Calculated properties

At the MACE-MPA-0 (machine-learned potential) level, NbW$_2$S$_3$TeSe$_2$ (No. 8) (remark: doubtful: it includes the strain energy of another functional's geometry) shows a mixing energy relative to NbW$_2$S$_3$Te$_3$ and NbW$_2$S$_3$Se$_3$ in the Cm structure of 2.100 meV atom⁻¹.